{"compound": "oxygen vacancy (V_O) in amorphous indium gallium zinc oxide with In:Ga:Zn = 4:2:3", "system": "168-atom sample no. 2", "method": "HISS + transition-state theory with r2SCAN prefactors", "remark": "a learned potential made the glass; not checked against measurements", "log10 of the diffusion prefactor in cm²/s (charge +2, 100 to 400 °C)": -0.9}
{"compound": "O-vacancy defect in an a-In-Ga-O film composition of In:Ga = 1:2 (atomic)", "system": "180-atom sample no. 1", "method": "HSE06 + transition-state theory with r2SCAN prefactors", "remark": "a learned potential made the glass; not checked against measurements; a lower path may be missing", "log10 of the diffusion prefactor in cm²/s (charge +2, 100 to 400 °C)": 0.0}
{"compound": "oxygen vacancy in low-density amorphous InGaZnO₄ (5.53 g/cm³)", "system": "168-atom sample no. 3", "method": "HSE06 + transition-state theory with r2SCAN prefactors", "remark": "a learned potential made the glass; not checked against measurements; corrected for the glass's own relaxation", "log10 of the diffusion prefactor in cm²/s (charge +2, 100 to 400 °C)": -1.6}
{"compound": "interstitial H in amorphous Ga2O3", "system": "180-atom sample no. 6", "method": "HISS + transition-state theory with r2SCAN prefactors", "remark": "a learned potential made the glass; the activation energy is too high, to judge by measurements", "log10 of the diffusion prefactor in cm²/s (charge +1, 100 to 400 °C)": -1.5}